monoclinic HfO2, substitutional strontium impurity at the hafnium site, μ_tot(q = +2) = 2 μB, μ_tot(q = +1) = 1 μB, q = +1 in a metastable atomic configuration
functional: r2SCAN
remark: one charge would lose its carrier to a band; from an extrapolated curve; such values missed their lab check
E_rel (q = +2, from the q = +1 geometry): 0.76 eV
Huang–Rhys factor on the q = +2 potential energy surface, starting from the q = +1 structure: 22